* hexagonal LaCl3 in P63/m, (0001) surface, 10.8 Å film: LDA surface energy per unit area 0.53 J m-2
* 2H-WTe₂ in P6₃/mmc, two-dimensional crystal, 2 monolayers: LDA EA 3.89 eV
* HfTiZr2O8 in C222: SevenNet-0 (machine-learned potential) formation enthalpy -3.33 eV/atom
* NbO₂, two-dimensional crystal, biaxial strain ε∥ = +1%: r2SCAN work function φ 7.16 eV